Calculated properties

VH$_4$O$_2$Cl$_2$ (No. 12) was studied in r²SCAN (remark: not the ground state), where its cell length a equals 7.240 Å, its lattice constant b equals 8.786 Å and its unit-cell parameter c equals 3.628 Å.
A neutral Se-on-Ag antisite defect ($\mathrm{Se_{Ag}}$) in AgSbSe$_3$ (No. 12) (30-atom cell) was studied in vdW-DF2, where its density of states N(E) averaged over approximately E$_F$ ± 0.4 eV equals 0.442 states/eV per atom.
U2MoWN8 (I4/mmm) was studied in r²SCAN, where its volume equals 10.9 Å³ per atom.
Hf8InGaAl2N4 (Imm2, orthorhombic) was studied in r²SCAN, where its volume equals 15.8 Å³ per atom.